With DFT-PBEsol, we obtain for the (010) surface of LaSbO4 in Pbcn (19.4 Å film) an average nearest-neighbor distance of 2.036 Å, a z_max − z_min of the slab's atomic positions of 17.36 Å and a closest atom–atom distance of 1.925 Å.
Calculations on the (001) facet of BiZn in Pbca, orthorhombic (8.3 Å thick layer) with DFT-PBEsol yield an average nearest-neighbor distance of 2.618 Å, a z_max − z_min of the slab's atomic positions of 6.244 Å and a closest atom–atom distance of 2.522 Å.
With r²SCAN+D3(BJ), we obtain for an atomically thin sheet of Ga₂TeSe in P6₃mc, hexagonal (2 ML) an average nearest-neighbor distance of 2.496 Å, a thickness between the outermost atoms of 13.11 Å and an average interlayer spacing of 8.279 Å.
With DFT-PBEsol, we obtain for the (110) facet of Heusler SnCo₂Ti (4.2 Å thick layer) an average nearest-neighbor distance of 2.342 Å, a z_max − z_min of the slab's atomic positions of 2.663 Å and a closest atom–atom distance of 2.257 Å.
With DFT-PBE, we obtain for the (110) surface of Ta3Ti in Fm-3m (9.3 Å film) an average nearest-neighbor distance of 2.746 Å, a z_max − z_min of the slab's atomic positions of 6.949 Å and a closest atom–atom distance of 2.715 Å.
With DFT-PBEsol, we obtain for the (111) facet of fcc Co (8.0 Å thick layer) an average nearest-neighbor distance of 2.395 Å, a z_max − z_min of the slab's atomic positions of 5.923 Å and a closest atom–atom distance of 2.395 Å.
Calculations on an atomically thin sheet of NbBiC₂ in R3m, rhombohedral (2 ML) with PBE+D3(BJ) yield an average nearest-neighbor distance of 2.120 Å, a thickness between the outermost atoms of 10.85 Å and an average interlayer spacing of 7.178 Å.
Calculations on the (100) facet of CoSc₃C₄ in Immm, orthorhombic (5.1 Å thick layer) with DFT-PBEsol yield an average nearest-neighbor distance of 1.815 Å, a z_max − z_min of the slab's atomic positions of 3.332 Å and a closest atom–atom distance of 1.353 Å.